Calculated properties

Q: What does MACE-MPA-0 (machine-learned potential) give for a neutral cobalt-on-platinum antisite defect in Ir<sub>2</sub>CoPt (space group R3m, rhombohedral) (36-atom supercell, referenced to the pure elements)?
A: The E<sub>f</sub> is -0.04 eV.

Task: estimate the r2SCAN meta-GGA result for germanium incorporated on the titanium sublattice in alpha2-trititanium aluminide (1 of 18 replaced) (remark: doubtful: it includes the strain energy of another functional's geometry).
Answer: ΔE<sub>sub</sub> -0.40 eV